First-principles data

| compound | symmetry | system | theory | remark | E_form [eV] |
|---|---|---|---|---|---|
| Cu3BiS4 | I-42m | neutral Bi vacancy, 32-atom cell, from the pure elements | SevenNet-l3i5 (machine-learned potential) | - | 2.54 |
| Ta8Mo | I4/mmm, #139 | neutral interstitial N (N(i)), 27-atom cell, from the pure elements | r2SCAN meta-GGA | doubtful | -2.83 |
| In7GaP7As | Pm, #6 | neutral In vacancy (VIn) (site 5 of 7), 32-atom cell, from the pure elements | MS-PBEl | doubtful: it includes the strain energy of another functional's geometry | 3.87 |
| MgHfPt14 | P4/mmm, #123 | neutral Pt vacancy (VPt) (site 4 of 5), 32-atom cell, from the pure elements | r2SCAN meta-GGA | - | 1.25 |